Simulation summary

We ran LAK ΔSCF on r²SCAN geometries on an added O atom (bonded to 1 Ti at 2.02 Å and 2 Hf at 2.08 to 2.09 Å; 2.0 Å into the amorphous HfO2 from the electrode's outer plane) at interstitial O (2.0 Å into the amorphous HfO2 from the electrode's outer plane) in a stack of amorphous HfO2 and amorphous SiO2 between TiN(001) electrodes with 1.7 more O per nm² (remark: atoms' shifts narrowly missed their lab check; one small model of the interface; includes a wider rearrangement of the stack; atoms move off their sites; the oxide's binding energies are probably too high) and found that its O 1s binding energy relative to the Fermi level, calibrated to one measured line is 530.63 eV.

We ran PBE0-D3(BJ) on r²SCAN+rVV10 geometries on one H2 molecule in densified amorphous SiO2 (at one cell's bottleneck, in a ring of 6 Si and 6 O atoms, centred 1.85 Å from the nearest atom of the undisturbed glass, closest contact H to O 2.06 Å) (remark: not checked against measurements; the glass is a bond-switching model) and found that its activation energy of permeability (peak of the lowest-barrier path across the glass, gas-phase reference) is 0.98 eV and its bottleneck energy of the easiest diffusion path through the glass, relative to the most stable site is 1.04 eV.

We ran r²SCAN on antimony at the aluminum position (SbAl) in CuAu-I Ga0.5Al0.5As (alloy with an ordered atomic arrangement) and found that its number of singly occupied orbitals in the +2 charge state is 0.0, its number of singly occupied orbitals in the +1 charge state is 1, its number of singly occupied orbitals in the 0 charge state is 0.0 and its μ_Sb in the PAW sphere at defect charge state q = +1 is 0.09 μB.

When a surface O atom (bonded to 2 H and Zn; donating 2 H bonds to O; 0.6 Å above the adsorbate-free surface's top heavy atom) beside reacted acetylacetone (enol) (split into C5H7O2 (on Zn) and H (on O)) on ZnO(0001) (wurtzite, hydroxylated, 5.6 bridging OH/nm²) (at a coverage of 0.92/nm²) is calculated with HSE06 ΔSCF on r²SCAN+rVV10 geometries (remark: the slab has an unscreened polarization field; the slab's own field lowers the top's lines by roughly 0.2 eV against the substrate's; other products may be lower), the oxygen 1s ionisation energy referred to the adsorbate-free surface's vacuum level after calibration against a single measured line is 536.18 eV and the O 1s relative binding energy (substrate line set to zero) is 3.06 eV.

We ran r²SCAN+rVV10//rev-vdW-DF2 on the reaction NH3* → NH2* + H* on Mo(110) precovered with 1.7 (CH3)3CN per nm² (1.75 nm² cell) (remark: the same calculation in rev-vdW-DF2 missed its lab check on clean surfaces' barriers) and found that its barrier height from the adsorbed reactant to the transition state is 0.68 eV and its reverse reaction barrier with respect to separately adsorbed products is 1.78 eV.

We ran r²SCAN on a nitrogen-on-silicon antisite (NSi) in β-Si3N4 in P6_3/m (charge 0, C1 symmetry, local vibrational mode: the 3rd highest of 3 found about its light atoms, mainly a stretch of N-N, in a phonon gap) (remark: further local modes may be missing; may lie within the host's longitudinal optical band) and found that its kinetic energy distribution (KED) fraction for the N atom in the defect is 0.19, its mode KE fraction on an N neighbour at 1.46 Å from the defect N (higher value of 2 such neighbours) is 0.19, its mode KE fraction on an N neighbour at 1.46 Å from the defect N (lower value of 2 such neighbours) is 0.13, its squared amplitude of the normalized mass-weighted eigenvector on a Si atom close to the defect is 0.07, its squared amplitude of the normalized mass-weighted eigenvector on a N atom close to the defect is 0.07 and its squared amplitude of the normalized mass-weighted eigenvector on one N atom at a distance of 1.44 Å from the defect N is 0.05.

When a free-standing (001)-oriented anatase TiO2 film (I41/amd, 6 cation layers thick) (peroxo groups on both faces, from 2 extra O on each per 57 Å², 2×2 cell) is calculated with r²SCAN+rVV10 (remark: not checked against measurements; the k-mesh can miss a band edge), the bulk-referenced electron affinity (average of the two surfaces) is 5.30 eV.

We ran optB88-vdW//rev-vdW-DF2 on the reaction RuCl2(CO)2* → RuCl2(CO)* + CO* on Ru(0001) precovered with 5.9 Cl per nm² (1.02 nm² cell) (remark: the same calculation in rev-vdW-DF2 missed its lab check on clean surfaces' barriers; an adsorbed state may be short-lived; the barrier may be too high, as the path starts above the reactants' lowest state; the saddle has no imaginary mode on a rigid slab; the barrier may be too low, as DFT didn't follow the whole path; an earlier saddle may be higher) and found that its reverse reaction barrier with respect to separately adsorbed products is 1.57 eV.

We ran r²SCAN+rVV10 on the polar Pca2₁ phase of HfO2 with 3.12 cat.% Sr and compensating vacancies on 1.56% of O sites ((001) film with εxx = εyy = -3% in the film plane, one quasirandom Hf31SrO63 supercell, monodomain, index 1 for the long axis, index 3 for the polarization direction relative to fluorite) (remark: not checked against measurements) and found that its piezoelectric coefficient e31 is -0.64 C m⁻², its piezoelectric coefficient e32 is -1.74 C m⁻², its piezoelectric coefficient e15 is 0.02 C m⁻² and its piezoelectric coefficient e24 is 0.73 C m⁻².

We ran LAK on r²SCAN geometries on an O atom (bonded to 1 In, 1 Ga and 2 Zn; 2.92 Å from the defect) at interstitial H (charge +1; as a hydroxyl; nearest metals Ga at 2.3 Å, Zn at 2.5 Å, Zn at 2.5 Å, In at 2.6 Å and Zn at 2.7 Å) in amorphous InGaZnO4 (remark: such values missed their lab check; a learned potential made the glass) and found that its ¹⁷O NMR quadrupolar coupling parameter C_Q is 2.54 MHz.

We ran ωB97M-V/C-PCM//B3LYP-D4 on the aqueous reaction Br2 + Al(OH)2(SbH2)(H2O) → SbH2Br + AlBr(OH)2(H2O) (undissociated molecules at 1 mol/L in pure water, no explicit solvent) (remark: checked against only a few measurements) and found that its G(products) − G(reactants) at 25 °C is -295.7 kJ mol⁻¹.

We ran r²SCAN+rVV10 on the band of the O-H stretch of OH bonded to two Al (the higher in wavenumber of 2 such; 3 modes per cell) at the reacting site before the step O-H* + SiMe2(NMe2)2 → O-SiMe2(NMe2)* + HNMe2 on hydroxylated α-Al2O3(0001), with 15.3 bridging OH per nm² (1.4 nm² cell) and found that its average interatomic distance in the bonds that stretch is 0.957 Å and its Cartesian interatomic force constant along the bond is 51.1 eV/Å².